Simulation summary

Within DFT (LDA), a (100) film of CsCdAs (about 9 Å thick (on the ordered crystal's own axes), with P for the outermost As) is found to have a calculated min. direct gap of 0.490 eV.
Within DFT-r2SCAN, the (110) surface of Ag3Cu2 in P4mm (8.1 Å film) is found to have an E_vac − EF of 4.4 eV.
A Ga-for-Ge substitution in melilite-type FeBa₂Ge₂O₇ (1 in 8) was studied in DFT-HSE06, where its calculated largest eigenvalue gap in the neighborhood of the Fermi level equals 1.665 eV, its calculated ε(lowest unoccupied) − ε(highest occupied) equals 0.125 eV, its net spin magnetisation per cell equals 17 Bohr magnetons and its highest spin magnetic moment among all atomic sites equals 3.759 Bohr magnetons.
Within HSE12s, the (10-10) surface of TaMnGe in P-62m (16.7 Å film) is found to have a density of states within about 0.2 eV of the Fermi energy of 0.337 states/eV per atom, a spin polarisation near the Fermi level of 20.93 % and a highest spin magnetic moment among all atomic sites of 4.066 Bohr magnetons.
The (100) surface plane of InAuPd₄ in C2/m (4.2 Å film) was studied in DFT (LDA), where its density of states within about 0.2 eV of the Fermi energy equals 0.824 states/eV per atom.
Within DFT-PBEsol, the (11-20) surface of Co2Ni2InSb in P-6m2 (8.5 Å film) (remark: not the ground state) is found to have a surface energy γ of 1.3 J m-2.
The (100) surface plane of In₂AsSb in P4/nmm (5.7 Å film) was studied in DFT-HSE06, where its E_vac − EF equals 4.4 eV.
The (100) surface plane of AgKF₅ in C2/m (8.5 Å film) was studied in r²SCAN+D3(BJ), where its density of states within about 0.2 eV of the Fermi energy equals 0.068 states/eV per atom.